Computed values

We ran TASK on r2SCAN+rVV10 geometries on 2H-stacked MoTe2 (P63/mmc) in which vanadium substitutes for 3.12% of the molybdenum atoms (impurity density 4.1×10²⁰ cm⁻³) (layered bulk, periodic dopants (q = 0), undoped r2SCAN+rVV10 cell, w/o SOC) (remark: the same calculation in HSE06 missed its lab check; the sampled k-points may miss some valleys) and found that its optical band gap widening (undoped host, same hole concentration, jellium background) is 0.087 eV, its hole optical mass in the jellium-doped pure host at equal carrier density is 1.11 m_0 and its unscreened plasma energy of the undoped host at the same hole concentration with a jellium background is 0.711 eV.
When Zn2SnO4 (P4122) with 12.5% Al substitution for Zn (3.1×10²¹ cm⁻³) (charge-neutral periodic doping, site bonded to 6 oxygen atoms, cell fixed to the undoped r2SCAN lattice, no spin-orbit interaction) is calculated with LAK on r2SCAN geometries (remark: the same calculation in HSE06 missed its lab check), the optical band gap widening of the undoped host with the same number of electrons in the rigid-band model is 1.902 eV, the m*_opt (undoped host, rigid bands, same electron concentration) is 0.575 m_0 and the unscreened Drude plasma frequency of the pure host with equivalent rigid-band electron doping is 2.72 eV.
We ran LAK on r2SCAN geometries on MgZnO2 (Pmc21) with Ta on 6.25% of the Mg sites (1.3×10²¹ cm⁻³) (ordered alloy, periodic array of neutral dopants, at the undoped r2SCAN lattice, site symmetry 1, no spin-orbit coupling) (remark: the same calculation in HSE06 missed its lab check; another form is close in energy, and other methods may prefer it) and found that its optical band gap widening of the undoped host with the same number of electrons in the rigid-band model is 1.094 eV, its m*_opt (undoped host, rigid bands, same electron concentration) is 0.505 m_0 and its unscreened Drude plasma frequency of the pure host with equivalent rigid-band electron doping is 1.90 eV.
We ran TASK on r2SCAN geometries on InSb (F-43m) with Zn replacing 6.25% of the In atoms (9.0×10²⁰ cm⁻³) (regular array of uncharged dopant atoms, r2SCAN+rVV10-optimized cell of the undoped host, spin-orbit effects omitted) (remark: the same calculation in HSE06 missed its lab check) and found that its increase in the optical gap ΔE_g,opt (undoped host, rigid bands, equal hole density) is 0.624 eV, its plasma effective mass of holes (undoped host, rigid bands, same carrier density) is 0.387 m_0 and its unscreened plasma energy E_p for an equal density of holes in the frozen band structure of the undoped crystal is 1.79 eV.
We ran DFT (r2SCAN) on MgZnO2, Pmc2₁ phase, with 6.25% of Zn replaced by In (1.3 × 10^21 cm^-3) (chemically ordered alloy, periodic neutral impurities, r2SCAN lattice of the undoped host, spin-orbit coupling neglected) (remark: the same calculation in HSE06 missed its lab check) and found that its optical band gap widening of the undoped host with the same number of electrons in the rigid-band model is 1.109 eV, its m*_opt (undoped host, rigid bands, same electron concentration) is 0.506 m_0 and its unscreened Drude plasma frequency of the pure host with equivalent rigid-band electron doping is 1.90 eV.
When InN (P63mc) with Ge on 2.78% of the In sites (8.9×10²⁰ cm⁻³) (periodic array of neutral dopants, at the undoped r2SCAN lattice, no spin-orbit coupling) is calculated with TASK on r2SCAN geometries (remark: the same calculation in HSE06 missed its lab check), the optical band gap widening of the undoped host with the same number of electrons in the rigid-band model is 1.693 eV, the m*_opt (undoped host, rigid bands, same electron concentration) is 0.390 m_0 and the unscreened Drude plasma frequency of the pure host with equivalent rigid-band electron doping is 1.77 eV.
We ran LAK on r2SCAN geometries on GaAlAs2 (P-4m2) with Zn on 3.12% of the Al sites (3.4×10²⁰ cm⁻³) (ordered alloy, periodic array of neutral dopants, at the undoped r2SCAN lattice, no spin-orbit coupling) (remark: the same calculation in HSE06 missed its lab check) and found that its energy upshift ΔE of the fundamental absorption edge is 0.094 eV, its optical effective mass of the valence-band holes is 0.507 m_0 and its Drude plasma frequency is 0.965 eV.
We ran TASK on r2SCAN geometries on Ce-substituted InGaZnO4 (R3m, 11.1% of the In sublattice, 1.4×10²¹ cm⁻³) (crystalline, Ga and Zn in distinct layers, ordered neutral dopants, lattice constants fixed at pristine r2SCAN values, SOC neglected) (remark: the same calculation in HSE06 missed its lab check; dopant states pin the Fermi level, so the carrier count is an estimate) and found that its optical band gap widening of the undoped host with the same number of electrons in the rigid-band model is 0.660 eV, its m*_opt (undoped host, rigid bands, same electron concentration) is 0.360 m_0 and its unscreened Drude plasma frequency of the pure host with equivalent rigid-band electron doping is 1.27 eV.
When ZnSe (F-43m) with Na replacing 3.12% of the Zn atoms (6.9×10²⁰ cm⁻³) (neutral dopants arranged periodically, fixed undoped r2SCAN cell, without spin-orbit interaction) is calculated with DFT (r2SCAN) (remark: the same calculation in HSE06 missed its lab check), the increase in the optical gap ΔE_g,opt (undoped host, rigid bands, equal hole density) is 0.272 eV, the plasma effective mass of holes (undoped host, rigid bands, same carrier density) is 0.695 m_0 and the unscreened plasma energy E_p for an equal density of holes in the frozen band structure of the undoped crystal is 1.17 eV.
We ran HSE06 on r2SCAN geometries on InSb (F-43m) with Se on 3.12% of the Sb sites (4.5×10²⁰ cm⁻³) (periodic array of neutral dopants, at the undoped r2SCAN+rVV10 lattice, no spin-orbit coupling) (remark: this method missed its lab check; the sampled k-points may miss some valleys) and found that its increase in the absorption threshold energy on adding the same number of electrons to the undoped host in jellium is 1.028 eV, its conductivity effective mass of the undoped host with an equal electron concentration in jellium is 0.176 m_0 and its intraband plasma frequency of the pure host at equal electron doping with a homogeneous neutralizing background is 1.88 eV.
When MgZnO2, Pmc2₁ phase, with 6.25% of O replaced by Cl (2.6 × 10^21 cm^-3) (ordered alloy, periodic array of neutral dopants, site beside 2 Mg and 2 Zn, at the undoped r2SCAN lattice, site symmetry m, no spin-orbit coupling) is calculated with HSE06 on r2SCAN geometries (remark: this method missed its lab check; another form is close in energy, and other methods may prefer it), the optical band gap widening of the undoped host with the same number of electrons in the rigid-band model is 1.617 eV, the m*_opt (undoped host, rigid bands, same electron concentration) is 0.575 m_0 and the unscreened Drude plasma frequency of the pure host with equivalent rigid-band electron doping is 2.52 eV.
We ran HSE06 on r2SCAN geometries on Cd-doped Ge (Fd-3m, 6.8×10²⁰ cm⁻³, 1.56 at.% substitutional Cd) (periodic arrangement of neutral dopant atoms, undoped bulk r2SCAN cell dimensions, without spin-orbit coupling, E_CBM evaluated at L) (remark: this method missed its lab check) and found that its increase in the optical gap ΔE_g,opt (undoped host, rigid bands, equal hole density) is 0.883 eV, its plasma effective mass of holes (undoped host, rigid bands, same carrier density) is 0.318 m_0 and its unscreened plasma energy E_p for an equal density of holes in the frozen band structure of the undoped crystal is 2.44 eV.
When InAs (F-43m) with Ca replacing 3.12% of the In atoms (5.6×10²⁰ cm⁻³) (regular array of uncharged dopant atoms, r2SCAN+rVV10-optimized cell of the undoped host, spin-orbit effects omitted) is calculated with DFT (r2SCAN) (remark: the same calculation in HSE06 missed its lab check), the increase in the optical gap ΔE_g,opt (undoped host, rigid bands, equal hole density) is 0.396 eV, the plasma effective mass of holes (undoped host, rigid bands, same carrier density) is 0.473 m_0 and the unscreened plasma energy E_p for an equal density of holes in the frozen band structure of the undoped crystal is 1.27 eV.
We ran LAK on r2SCAN geometries on InAs (F-43m) with Hg replacing 1.56% of the In atoms (2.8×10²⁰ cm⁻³) (regular array of uncharged dopant atoms, r2SCAN+rVV10-optimized cell of the undoped host, spin-orbit effects omitted) (remark: the same calculation in HSE06 missed its lab check) and found that its energy upshift ΔE of the fundamental absorption edge is 0.172 eV, its optical effective mass of the valence-band holes is 0.513 m_0 and its Drude plasma frequency is 0.864 eV.
We ran TASK on r2SCAN geometries on heavily silicon-doped InN (P63mc, 6.25% of the indium replaced, 2.0×10²¹ dopant atoms/cm³) (neutral dopants arranged periodically, fixed undoped r2SCAN cell, without spin-orbit interaction) (remark: the same calculation in HSE06 missed its lab check) and found that its optical band gap widening of the undoped host with the same number of electrons in the rigid-band model is 2.334 eV, its m*_opt (undoped host, rigid bands, same electron concentration) is 0.525 m_0 and its unscreened Drude plasma frequency of the pure host with equivalent rigid-band electron doping is 2.30 eV.
We ran DFT (r2SCAN) on the P-4m2 phase of GaAlAs2 in which cadmium substitutes for 12.5% of the aluminum atoms (1.4×10²¹ dopants per cm³) (chemically ordered alloy, periodic neutral impurities, r2SCAN lattice of the undoped host, spin-orbit coupling neglected) (remark: the same calculation in HSE06 missed its lab check) and found that its increase in the optical gap ΔE_g,opt (undoped host, rigid bands, equal hole density) is 0.392 eV, its plasma effective mass of holes (undoped host, rigid bands, same carrier density) is 0.510 m_0 and its unscreened plasma energy E_p for an equal density of holes in the frozen band structure of the undoped crystal is 1.92 eV.
We ran LAK on r2SCAN geometries on ZnSe (F-43m) with P replacing 1.56% of the Se atoms (3.4×10²⁰ cm⁻³) (neutral dopants arranged periodically, fixed undoped r2SCAN cell, without spin-orbit interaction) (remark: the same calculation in HSE06 missed its lab check) and found that its energy upshift ΔE of the fundamental absorption edge is 0.107 eV, its optical effective mass of the valence-band holes is 0.830 m_0 and its Drude plasma frequency is 0.755 eV.
When CdTe (F-43m) with Li replacing 6.25% of the Cd atoms (9.0×10²⁰ cm⁻³) (regular array of uncharged dopant atoms, r2SCAN+rVV10-optimized cell of the undoped host, spin-orbit effects omitted) is calculated with HSE06 on r2SCAN geometries (remark: this method missed its lab check), the increase in the optical gap ΔE_g,opt (undoped host, rigid bands, equal hole density) is 0.392 eV, the plasma effective mass of holes (undoped host, rigid bands, same carrier density) is 0.616 m_0 and the unscreened plasma energy E_p for an equal density of holes in the frozen band structure of the undoped crystal is 1.42 eV.
We ran HSE06 on r2SCAN geometries on V-doped Ge (Fd-3m, 3.12 at.% substitutional V, 1.4×10²¹ cm⁻³) (periodic arrangement of neutral dopant atoms, undoped bulk r2SCAN cell dimensions, without spin-orbit coupling, E_CBM evaluated at L) (remark: this method missed its lab check) and found that its energy upshift ΔE of the fundamental absorption edge is 0.824 eV, its optical effective mass of the valence-band holes is 0.468 m_0 and its Drude plasma frequency is 2.01 eV.
We ran DFT (r2SCAN) on cubic In2O3 (space group Ia-3) in which Si replaces 1.56% of the In atoms (4.8×10²⁰ cm⁻³) (ordered neutral dopants, site CN = 6 (O neighbors), undoped-host lattice (r2SCAN), site sym. -3, w/o SOC) (remark: the same calculation in HSE06 missed its lab check; another form is close in energy, and other methods may prefer it) and found that its optical band gap widening of the undoped host with the same number of electrons in the rigid-band model is 0.854 eV, its m*_opt (undoped host, rigid bands, same electron concentration) is 0.329 m_0 and its unscreened Drude plasma frequency of the pure host with equivalent rigid-band electron doping is 1.41 eV.